DFT-r2SCAN run on MgPt₂Al (I4/mmm) finished: ΔE_f = -0.99 eV per atom
DFT-HSE06 run on HgZn₂Te₃ (P3m1) finished: ΔE_f = -0.49 eV per atom
DFT-PBEsol run on BaPdCdGa (R3m), +1% uniaxial strain along [0001] finished: density of states N(E) averaged over approximately E_F ± 0.2 eV = 0.607 states/eV per atom, avg. Fermi velocity v_F = 4.826 10⁵ m/s, energy relative to the unstrained structure = 0.246 meV per atom, σ (uniaxial, tension positive) = 0.388 GPa
r²SCAN+SOC run on MgZr3Ti2 (P4/mmm) finished: ΔE_f = 0.03 eV per atom
DFT-r2SCAN run on AgIn₃Sb₂Te₂ (P4̄m2), +2% biaxial strain in the (001) plane finished: lowest Γ-point phonon frequency excluding acoustic modes (imaginary reported as negative) = 29.68 cm-1
PET-OMat-S (machine-learned potential) run on MgHfBi (P4/nmm) finished: K_0 = 60 GPa
PET-OMAD-S (machine-learned potential) run on SrPdCuGe₂ (I4̄m2) finished: Voigt–Reuss–Hill shear modulus = 36.52 GPa, VRH Young's modulus = 95.10 GPa, elastic constant C11 = 140.2 GPa, elastic constant C12 = 32.59 GPa, elastic constant C13 = 62.51 GPa, elastic constant C33 = 126.9 GPa
SCAN run on Sc₃NiAu₂ (P4/mmm) (remark: doubtful: it includes the strain energy of another functional's geometry) finished: ΔE_f = -0.89 eV per atom
BEEF-vdW run on Ba2SiS2Se2 (P21/m) finished: conduction-band effective mass = 0.57 m_e
DFT-PBEsol run on BaSF₆ (C2) (remark: doubtful) finished: hole effective mass (harmonic mean over directions) = 4.345 m_e
DFT-r2SCAN run on TaZrMo₂P₄ (Pmm2), on the lattice of TaNbMo2P4 finished: calculated bandgap energy = 0.00 eV
LAK run on Si₂SnGe (Cc) finished: calculated direct band gap = 1.099 eV
DFT-PBEsol run on GaAlN₂ (R3m), +0.5% uniaxial strain along [11-20] finished: atomic volume = 11.0 Å³ per atom
DFT-HSE06 run on C11b Cr₂Al, +1.6% biaxial strain in the (110) plane (remark: without LO-TO splitting) finished: highest-frequency Γ mode without LO–TO splitting = 430 cm-1
DFT (LDA) run on W₂Nb₂Si₃Ge (Pm) finished: density of states N(E) averaged over approximately E_F ± 0.2 eV = 0.484 states/eV per atom
DFT-r2SCAN run on Li₅AgCu₄ (Cmmm), -1.5% uniaxial strain along [100] finished: density of states N(E) averaged over approximately E_F ± 0.2 eV = 0.293 states/eV per atom, energy relative to the unstrained structure = 0.750 meV per atom, σ (uniaxial, tension positive) = -1.117 GPa